LaLuTi2O6 (#121) was studied in r2SCAN, where its density of states within about 0.2 eV of the Fermi energy equals 0.583 states/eV per atom.
Within PBEsol, Fe3NiB4 (Imm2) (-2% uniaxial strain along [001]) is found to have a density of states within about 0.2 eV of the Fermi energy of 0.552 states/eV per atom, a spin polarization P close to the Fermi level of -55.96 %, a maximum site-projected spin moment of 1.329 μB, a strain energy of 4.536 meV per atom and a stress along the uniaxial loading direction (positive for tension) of -9.336 GPa.
Within optB88-vdW, ordered InP0.5Sb0.5 (#160) is found to have a density of states within about 0.2 eV of the Fermi energy of 0.068 states/eV per atom.
ordered W0.5Mo0.5Ge0.5Si1.5 (#8) (+4.5% axial strain in the [100] direction) was studied in PBEsol, where its density of states within about 0.2 eV of the Fermi energy equals 0.185 states/eV per atom, its strain energy equals 34.87 meV per atom and its stress along the uniaxial loading direction (positive for tension) equals 17.04 GPa.